Calculated properties

Calculations on Ir3RhIn4 (space group I4/mmm, tetragonal) with MS-PBEl yield a density of electronic states g(E) within roughly 0.4 eV on either side of the Fermi level of 0.477 states/eV per atom.
With optB88-vdW, we obtain for Ag3Al5 (space group P2/m) a density of electronic states g(E) within roughly 0.4 eV on either side of the Fermi level of 0.306 states/eV per atom.